We ran DFT-HSE06 on monoclinic ZrLaBa2O6 (space group C2/m) and found that its sizes of the largest moments within atomic spheres (O) is 0.46 μB.

We ran DFT-HSE06 on RbCe2S6 (space group Immm) and found that its sizes of the largest moments within atomic spheres (Ce) is 0.98 μB.

When rhombohedral Co2Fr3Cl8 (space group R-3m) is calculated with DFT-HSE06, the sizes of the largest moments within atomic spheres (Co) is 3.00 μB and the sizes of the largest moments within atomic spheres (Cl) is 0.18 μB.

When rhombohedral YCe3Cs3S8 (space group R-3m) is calculated with DFT-HSE06, the sizes of the largest moments within atomic spheres (Ce) is 0.99 μB.

We ran DFT-HSE06 on trigonal PaCe2O6 (space group P-3m1) and found that its sizes of the largest moments within atomic spheres (Ce) is 0.51 μB.

When orthorhombic Pa2KS5 (space group Immm) is calculated with DFT-HSE06, the sizes of the largest moments within atomic spheres (Pa) is 0.90 μB.

We ran DFT-HSE06 on Ba2TiO3F (space group P4/nmm) and found that its sizes of the largest moments within atomic spheres (Ti) is 0.66 μB.

When tetragonal Zn2MgCuS4 (space group I-42m) is calculated with DFT-HSE06, the sizes of the largest moments within atomic spheres (Cu) is 0.58 μB.